Simulation summary

monoclinic Hf4Te3SO20 (Pm) by DFT-PBE -> volume 17.8 Å³/atom